With PBE0-D3(BJ)/SMD//B3LYP-D4, we obtain for the aqueous cleavage of the Si-Ge bond of Si(OH)-Ge at a corner of a ten-atom cage cut from silicon and capped with H, as on a (111) face, with Si elsewhere (a cluster model of SiGe) by HF (associative pathway, 3 additional explicit waters, etchant concentration 1 mol/L) (remark: this method missed its lab check; in ωB97M-V/SMD it lies below a neighboring minimum, so is no barrier from that side) a G(TS3, H transfer) − G(isolated reactants) at 25 °C of 58.5 kJ mol⁻¹.